Computed values

formation of Mo(N(CH3)2)3(SiH3) and HN(CH3)2 from Mo(N(CH3)2)4 and SiH4 in the gas phase by transition-state theory with Eckart tunneling on PW6B95-D3(BJ)//ωB97X-D3(BJ) (ωB97X-V for some structures) (remark: not checked against measurements; needs a change of spin, so may be far slower) => log10 of the high-pressure-limit rate constant (cm³ molecule⁻¹ s⁻¹) for the singlet pathway at 100 °C -29.0, log10 of the high-pressure-limit rate constant (cm³ molecule⁻¹ s⁻¹) for the singlet pathway at 200 °C -25.8, log10 of the high-pressure-limit rate constant (cm³ molecule⁻¹ s⁻¹) for the singlet pathway at 300 °C -23.6, log10 of the high-pressure-limit rate constant (cm³ molecule⁻¹ s⁻¹) for the singlet pathway at 400 °C -21.9
gas-phase reaction Al(CH3CH(CH3)O)(CH3)2 + cyclo[OSiH2OSiH2] → Al(OSiH2OSiH2CH3)(CH3CH(CH3)O)(CH3), second reactant: a molecular model of a siloxane ring of two Si; surface modeled: silica by transition-state theory with Eckart tunneling on PW6B95-D3(BJ)//ωB97X-D3(BJ) (remark: not checked against measurements; overstated, as the saddle lies below the reactants) => log10 k_HPL at 100 °C (k in cm³/molecule/s) -9.6, log10 k_HPL at 200 °C (k in cm³/molecule/s) -10.6, log10 k_HPL at 300 °C (k in cm³/molecule/s) -11.5, log10 k_HPL at 400 °C (k in cm³/molecule/s) -12.2
gas-phase reaction MoO2I2 + CH3OH → MoO2(CH3O)I + HI by transition-state theory with Eckart tunneling on PBE0-D3(BJ)//ωB97X-D3(BJ) (remark: the same calculation in ωB97M-V missed its lab check on rates) => log10 k_HPL at 100 °C (k in cm³/molecule/s) -19.8, log10 k_HPL at 200 °C (k in cm³/molecule/s) -18.6, log10 k_HPL at 300 °C (k in cm³/molecule/s) -17.8, log10 k_HPL at 400 °C (k in cm³/molecule/s) -17.2
the gas-phase abstraction Rh(EtCp)(chd) + H → Rh(cyclo[C(CHCH3)CHCHCHCH])(chd) + H2, chd: 1,3-cyclohexadiene by transition-state theory with Eckart tunneling on ωB97M-V//ωB97X-D3(BJ) (remark: not checked against measurements) => log10 k_HPL at 100 °C (k in cm³/molecule/s) -13.0, log10 k_HPL at 200 °C (k in cm³/molecule/s) -12.5, log10 k_HPL at 300 °C (k in cm³/molecule/s) -12.1, log10 k_HPL at 400 °C (k in cm³/molecule/s) -11.8
oxidative addition Pt(CH3)2(CO)(g) + Si2H6(g) → Pt(SiH3)2(CH3)2(CO)(g) by transition-state theory with Eckart tunneling on PW6B95-D3(BJ)//ωB97X-D3(BJ) (remark: the same calculation in ωB97M-V missed its lab check on rates; overstated, as the saddle lies below the reactants; may be far slower at low pressure) => log10 k_HPL at 100 °C (k in cm³/molecule/s) -9.5, log10 k_HPL at 200 °C (k in cm³/molecule/s) -10.0, log10 k_HPL at 300 °C (k in cm³/molecule/s) -10.7, log10 k_HPL at 400 °C (k in cm³/molecule/s) -11.2
the gas-phase oxidative addition RhCp + H2O → RhHCp(OH) by transition-state theory with Eckart tunneling on CCSD(T)//ωB97X-D3(BJ) (remark: the same calculation in ωB97M-V missed its lab check on rates; needs a change of spin, so may be far slower; may be far slower at low pressure; its basis overbinds saddles with such heavy atoms, so the barrier is probably too low) => log10 of the high-pressure-limit rate constant (cm³ molecule⁻¹ s⁻¹) for the singlet pathway at 100 °C -14.4, log10 of the high-pressure-limit rate constant (cm³ molecule⁻¹ s⁻¹) for the singlet pathway at 200 °C -14.1, log10 of the high-pressure-limit rate constant (cm³ molecule⁻¹ s⁻¹) for the singlet pathway at 300 °C -13.9, log10 of the high-pressure-limit rate constant (cm³ molecule⁻¹ s⁻¹) for the singlet pathway at 400 °C -13.7
gas-phase silylation Ru(Me-amd)2(CO)2 + Si2H6 → Ru(Me-amd)(SiH3)(CO)2 + SiH3N(C(CH3)(NCH3))(CH3), Me-amd: N,N'-dimethylacetamidinate by transition-state theory with Eckart tunneling on PW6B95-D3(BJ)//ωB97X-D3(BJ) (remark: not checked against measurements) => log10 k_HPL at 100 °C (k in cm³/molecule/s) -30.2, log10 k_HPL at 200 °C (k in cm³/molecule/s) -27.2, log10 k_HPL at 300 °C (k in cm³/molecule/s) -25.2, log10 k_HPL at 400 °C (k in cm³/molecule/s) -23.8
silylation channel of the gas-phase MoO2Br2 + SiH4 reaction leading to MoO2(SiH3)Br + HBr by transition-state theory with Eckart tunneling on r2SCAN-D4//ωB97X-D3(BJ) (remark: not checked against measurements) => log10 k_HPL at 100 °C (k in cm³/molecule/s) -34.8, log10 k_HPL at 200 °C (k in cm³/molecule/s) -30.0, log10 k_HPL at 300 °C (k in cm³/molecule/s) -26.9, log10 k_HPL at 400 °C (k in cm³/molecule/s) -24.7